{"formula": "Cl_Sc substitutional defect at the coincidence interface between Al₃Sc(111) and O-terminated SiO₂(0001) (α-quartz)", "case": "interfacial solute density of one atom per 0.87 nm², 3:4 surface cells in coincidence at 30°, SiO₂ side strained by 1.7% and 1.7%", "xc": "PBEsol", "remark": "the same calculation in r2SCAN missed its lab check; an idealized interface, with no sites tried inside the SiO2; the partner has distorted; a lower structure may exist; the conductor would break within itself first; the fracture surfaces are metastable; the bare oxygen-rich face may have a lower form", "change in Griffith work of interfacial separation per solute atom (Rice-Wang, negative if embrittling), solute on the Al₃Sc fracture surface [eV]": -1.05}
{"formula": "bare a-InGaZnO₄", "case": "surface In atom (bonded to 3 O, and to Ru of the adsorbate; 0.7 Å below the adsorbate-free surface's top heavy atom) beside intact adsorbed RuCp2, surface concentration Γ = 0.86 nm⁻²", "xc": "r2SCAN on r2SCAN+rVV10 geometries", "remark": "one small patch, and a learned potential made the glass; a bond of the surface opens", "ground-state Bader charge of In [e]": 1.67, "Bader atomic charge q(In) in the core-hole final state, hole charge counted [e]": 1.98}
{"formula": "clean Cu(100)", "case": "ordered monolayer of the phosphonic acid C6H7O3P (R-PO(OH)2 → RPO3* + H2, R = phenyl), molecules packed at 5.26 per nm², 2 to a cell", "xc": "BEEF-vdW on rev-vdW-DF2 geometries", "remark": "not checked against measurements", "grafting energy per molecule from the vapour onto the ungrafted surface (favourable when negative) [eV]": 0.18, "work function of the unfunctionalized surface [eV]": 4.74}
{"formula": "NbCl₅ + SiH₄ → Nb(SiH₃)Cl₄ + HCl (silylation, gas phase)", "xc": "transition-state theory with Eckart tunneling on PW6B95-D3(BJ)//ωB97X-D3(BJ)", "remark": "not checked against measurements", "log10 rate constant (cm3 molecule-1 s-1, 100 °C, high-P limit)": -29.4, "log10 rate constant (cm3 molecule-1 s-1, 200 °C, high-P limit)": -25.8, "log10 rate constant (cm3 molecule-1 s-1, 300 °C, high-P limit)": -23.5, "log10 rate constant (cm3 molecule-1 s-1, 400 °C, high-P limit)": -21.8}
{"formula": "*MoO(OH) → *MoO₂ + *H over Mo(110)", "xc": "harmonic transition-state theory on rev-vdW-DF2", "remark": "this method missed its lab check on barriers", "log10 k_f(200 °C) in s⁻¹": 7.9, "log10 k_f(300 °C) in s⁻¹": 8.8, "log10 k_f(400 °C) in s⁻¹": 9.5, "log10 of the reverse rate constant in s⁻¹ at 300 °C, per site at unit coverages": -0.2}
{"formula": "gaseous In(OEt)3⁺", "case": "doublet, cation of: triethoxoindium", "xc": "ωB97X-D3(BJ)", "zero-point energy [eV]": 5.663}
{"formula": "(0001)-oriented 4H-SiC in which every outermost silicon atom carries one hydrogen atom", "case": "etch step (*C)3SiH + O(g) → (*C)3Si• + OH(g) (O• taking H), simulation cell of 0.98 nm²", "xc": "rev-vdW-DF2//r2SCAN+rVV10", "remark": "r2SCAN+rVV10 missed its lab check on barriers; no saddle was found; on the hexagonally stacked one of this polytype's two terraces; other bonds change too; semilocal DFT tends to lower or remove radicals' barriers", "overall barrier height (greatest energy of any state above any preceding one, desorption steps included) [eV]": 1.64}
{"formula": "Ag", "sg": "Fm3̄m", "case": "F–vacancy complex, relative to the vacancy-free host, F adjacent to 12 Ag, HF as F source and H₂ as by-product", "xc": "r2SCAN+rVV10 on rescaled r2SCAN geometries", "remark": "not checked against measurements", "E_sol (no ZPE) [eV]": 1.08}
{"formula": "t-ZrO₂:In (P42/nmc) with 6.25% In on the cation sublattice and 1.56% charge-compensating V_O on the O sublattice", "case": "-2% biaxial strain relative to the polar phase's (001) plane, lowest-energy orientation for this phase, one Zr₃₀In₂O₆₃ SQS cell", "xc": "PBEsol", "remark": "not checked against measurements", "shortest cell edge in the pseudocubic setting [angstrom]": 4.959, "middle pseudocubic lattice parameter [angstrom]": 5.114, "maximum pseudocubic lattice parameter [angstrom]": 5.152}
{"formula": "the reaction chain-C6* → 2 CCC* on Al-terminated Al3Ta(110)", "case": "chain-C6: a chain of bare carbon atoms", "xc": "harmonic transition-state theory on optB88-vdW//rev-vdW-DF2", "remark": "the same calculation in rev-vdW-DF2 missed its lab check on barriers", "log10 k_f(200 °C) in s⁻¹": 2.2, "log10 k_f(300 °C) in s⁻¹": 4.1, "log10 k_f(400 °C) in s⁻¹": 5.5, "log10 of the reverse rate constant in s⁻¹ at 300 °C, per site at unit coverages": -16.3}
{"formula": "CH₂CHCH₂* + O* → CH₂CCH₂* + OH* step on the (0001) surface of Ru", "xc": "rev-vdW-DF2", "remark": "this method missed its lab check", "reaction barrier referenced to the separately adsorbed reactants [eV]": 1.52}
{"formula": "freestanding (0001)-oriented α-Al₂O₃ (corundum structure, R3̄c) film 7 cation layers thick", "case": "bare surfaces, 2 × 2 lateral supercell, indices for lattice parameters 4.8, 4.8 and 13.0 Å", "xc": "r2SCAN+rVV10", "remark": "not checked against measurements", "mean cation–O bond length for 3-coordinate O at the surface [angstrom]": 1.79, "mean Bader charge of 3-coordinate oxygen at the surface [e]": -1.65}
{"formula": "gas-phase reaction InMe(NMe2)2 → InMe(NMe2) + NMe2", "xc": "PBE0-D3(BJ)", "remark": "not checked against measurements", "reaction enthalpy for bond cleavage at 298 K [kJ mol⁻¹]": 226.5, "entropy change of the reaction at 298 K and 1 bar [J/(mol K)]": 179}
{"formula": "gas-phase dissociative ionization e⁻ + Ti(NMe2)2(OH) → Ti(NMe2)(OH) + NMe2⁺ + 2 e⁻", "xc": "B2GP-PLYP-D3(BJ)//ωB97X-D3(BJ)", "remark": "not checked against measurements; a ground state's spin is unsure; the ion is taken intact, though it has a lower isomer", "thermochemical threshold at 0 K [eV]": 12.43}
{"formula": "an isolated pair of neutral B and Se atoms", "case": "lowest electronic state found, relative to the separate atoms", "xc": "scalar-relativistic ωB97M-V", "remark": "not checked against measurements", "interatomic potential energy U(r) at r = 0.35 Å [eV]": 1017.6, "interatomic potential energy U(r) at r = 0.4 Å [eV]": 727.1, "interatomic potential energy U(r) at r = 0.45 Å [eV]": 522.4, "interatomic potential energy U(r) at r = 0.5 Å [eV]": 381.4, "interatomic potential energy U(r) at r = 0.6 Å [eV]": 215.3, "interatomic potential energy U(r) at r = 0.7 Å [eV]": 130.1}
{"formula": "In₂O₃ in the amorphous state", "case": "In atom (bonded to 6 O; 2.35 Å from the defect) at an O vacancy (charge +2; the missing O was bonded to 4 In; nearest metals In at 2.0 Å, In at 2.4 Å, In at 2.5 Å, In at 2.7 Å and In at 3.2 Å)", "xc": "r2SCAN", "remark": "not checked against measurements; a learned potential made the glass; includes a lasting rearrangement of the glass; without the cell's charged background, about 0.2 eV higher per unit of positive charge; with the core hole its sign may differ", "initial-state contribution to the In 1s binding energy shift from the average over In atoms in the defect-free film [eV]": 0.17, "initial-state chemical shift of the In 1s XPS binding energy from the same atom's defect-free value [eV]": -0.06}
{"formula": "free-standing (1̄11) slab of monoclinic (P21/c) ZrO₂ with 5 cation layers", "case": "4 O replaced by NH on each surface per 44 Å² cell", "xc": "r2SCAN+rVV10", "remark": "not checked against measurements", "layer-averaged cation Bader charge (cation layer 1 from the surface, mean of top and bottom) [e]": 2.55, "layer-averaged cation Bader charge (cation layer 2 from the surface, mean of top and bottom) [e]": 2.67, "layer-averaged cation Bader charge (cation layer 3 from the surface, mean of top and bottom) [e]": 2.67}
{"formula": "protonolysis reaction InCl₃(g) + HCOOH(g) → In(HCOO)Cl₂(g) + HCl(g)", "xc": "ωB97X-D3(BJ)", "r_In–O (new bond in product 1) [angstrom]": 2.18, "Mayer bond order (MBO) of the newly formed In–O bond in the first product": 0.98, "Hirshfeld charge q(In) in the first product [e]": 0.70, "r(H–Cl) for the bond formed in the second product [angstrom]": 1.28, "MBO(H–Cl) for the new bond in the second product": 0.99}
{"formula": "H2O adsorbed on amorphous HfO2 with 6.7 OH per nm²", "case": "coverage 0.84 per nm², intact", "xc": "HSE06-D3//r2SCAN+rVV10", "remark": "not checked against measurements; one small patch, and a learned potential made the glass", "adsorption energy E_ads (negative = exothermic) [eV]": -0.85}
{"formula": "the reaction Ta(N(CH3)2)3(NH)* → Ta(N(CH3)2)2(NH)* + N(CH3)2* on N-terminated ε-TaN(10-11)", "xc": "rev-vdW-DF2", "remark": "this method puts whole depositions too far uphill", "ΔE_r (each adsorbed species calculated separately) [eV]": -0.90}
{"formula": "gas-phase dissociation GeH2MeCl⁺ → GeH2Cl + CH3⁺", "xc": "ωB97M-V//ωB97X-D3(BJ)", "remark": "not checked against measurements", "0 K dissociation energy [eV]": 2.90}
{"formula": "antiparallel bilayer of PtS2 with its upper layer shifted 5/12 of the cell's long diagonal from AbC CbA stacking", "case": "at -4% biaxial strain, sites lettered from the bottom, anions in capitals, AbC AcB is at 1/3", "xc": "r2SCAN+rVV10", "remark": "not checked against measurements", "stacking energy with respect to AbC AcB [meV per unit cell]": 9.37, "interlayer separation measured between the facing planes of atoms [angstrom]": 3.125, "ΔV (top vacuum − bottom vacuum) [mV]": 48.7}
{"formula": "rearranged form of amorphous SiO2 with F", "case": "one impact of a neutral 25 eV Cl atom, incident along the normal, on a line that passes 0.56 Å from F 1.4 Å below the top and 0.92 Å from Si 2.3 Å below the top, slab at 0 K, at the moment of the greatest force on the projectile", "xc": "PBEsol on r2SCAN geometries", "remark": "not checked against measurements; one trajectory, not a mean; a learned potential made the glass", "potential energy referenced to the undisturbed surface and a distant projectile [eV]": 7.92}
{"formula": "V_O near the a-SiO₂/a-InGaZnO₄ interface", "case": "3.1 Å into the amorphous InGaZnO4 from interface 2, total charge +2, reaction: H in the O vacancy + H on a nearby anion → the vacancy + H2", "xc": "r2SCAN", "remark": "one path at one site in one model; the H2 is bound to the site; the end is hardly a minimum; not checked against measurements", "reverse reaction barrier [eV]": 0.01}
{"formula": "amorphous WO₃ with 4.1 OH/nm² (model of the native oxide on W)", "case": "MoO2Cl2 adsorbed on a full inhibitor layer of butanethiol (bound by BuSH + OH* → C4H9S* + H2O; 4.1 per nm²), less one molecule per cell,, A = 1.46 nm² per cell", "xc": "ωB97M-V//r2SCAN+rVV10", "remark": "not checked against measurements; includes a rearrangement of the surface; one patch of a glass that a learned potential made", "ΔE_ads for the molecularly adsorbed state (negative = stable) [eV]": -0.89}
{"formula": "fluorine-passivated Si(100)-2×1 surface with a single F on every dimer atom", "case": "C atom (in C4H10Ga; bonded to 2 H, C and Ga; one of 2 alike) of reacted GaEt3 (split into C4H10FGa (with F from the slab, with no bond to the surface) and C2H5 (on Si)), surface concentration Γ = 0.85 nm⁻²", "xc": "r2SCAN ΔSCF on r2SCAN+rVV10 geometries", "remark": "not checked against measurements; other products may be lower", "core-level C 1s binding-energy shift (relative to C bonded to 2 H, C and Ga in gaseous GaEt3) [eV]": 0.24, "initial-state part of the C 1s shift (relative to C bonded to 2 H, C and Ga in gaseous GaEt3) [eV]": 1.47, "final-state (screening) part of the C 1s shift (relative to C bonded to 2 H, C and Ga in gaseous GaEt3) [eV]": -1.23}
{"formula": "amorphous indium-zinc oxide (1:1 In:Zn)", "case": "O atom (bonded to 3 In and 1 Zn; 2.64 Å from the defect) at an O vacancy holding one H (charge -1; as H on metal; the missing O was bonded to 2 In and 1 Zn; nearest metals In at 1.9 Å, Zn at 2.1 Å, In at 2.2 Å, In at 3.2 Å and Zn at 3.6 Å)", "xc": "r2SCAN", "remark": "not checked against measurements; a learned potential made the glass; the structure isn't a minimum in HSE06; it may ionize in a larger cell; metals trap two of the electrons, and in HSE06 such forms are almost never as stable as charge +1; without the cell's charged background, about 0.2 eV higher per unit of positive charge; with the core hole its sign may differ", "initial-state contribution to the O 1s binding energy shift from the average over O atoms in the defect-free film [eV]": -0.01, "initial-state chemical shift of the O 1s XPS binding energy from the same atom's defect-free value [eV]": 0.17}
{"formula": "aqueous [TeCl₃(OH)(H₂O)] complex", "case": "distorted square-pyramidal environment, total spin 0", "xc": "ωB97M-V/SMD//B3LYP-D4 with no outer waters", "net atomic charge of tellurium from intrinsic atomic orbitals [e]": 1.79, "average IAO charge per Cl ligand [e]": -0.50, "IAO partial charge of the OH ligand [e]": -0.41, "total IAO partial charge of the H₂O ligand [e]": 0.14, "charge of the most positive hydrogen atom in the intrinsic atomic orbital basis [e]": 0.438}
{"formula": "the aqueous cleavage of the Si-Si bond of SiH2-SiH2 in the ring SiH2(SiH2)3 (a cluster model of amorphous silicon) by F⁻", "case": "3 further explicit waters, etchant at 1 mol/L, associative path", "xc": "ωB97M-V/SMD//B3LYP-D4", "remark": "this method missed its lab check", "Gibbs free energy of association of the separated reactants into the reactant complex at 25 °C [kJ mol⁻¹]": 22.0, "free energy of the Si–F bond-forming transition state TS1 relative to the isolated reactants at 25 °C [kJ mol⁻¹]": 49.8, "G_rel of the 1st intermediate (adduct, T = 25 °C, referenced to separated reactants) [kJ mol⁻¹]": 36.9, "ΔG(TS2, Si–Si cleavage) vs. separated reactants at 25 °C [kJ mol⁻¹]": 38.1, "G_rel of intermediate 2 after bond scission and attachment of a new group to the center (25 °C, reference: separated reactants) [kJ mol⁻¹]": 28.3, "free energy of the third intermediate, with the bond cleaved and a new group attached to the centre, with respect to the isolated reactants at 25 °C [kJ mol⁻¹]": 30.2}
{"formula": "NH₃* + O* → NH₂* + OH* step on the (111) surface of Ni", "xc": "r2SCAN+rVV10//rev-vdW-DF2", "remark": "the same calculation in rev-vdW-DF2 missed its lab check; a lower minimum lies just before the saddle", "reaction barrier referenced to the separately adsorbed reactants [eV]": 0.79}
{"formula": "gaseous BH2(iPr)", "case": "name: isopropylborane", "xc": "ωB97X-D3(BJ)", "B Hirshfeld charge [e]": 0.17, "net Hirshfeld charge on each monatomic H ligand of the central B [e]": -0.07, "Hirshfeld charge of the iPr ligand [e]": -0.03}
{"formula": "reaction Sb(CF₃)Cl₂(g) + e⁻ → SbCl₂(g) + CF₃⁻(g)", "xc": "r2SCAN-D4//ωB97X-D3(BJ)", "remark": "not checked against measurements", "thermochemical threshold at 0 K [eV]": 0.59}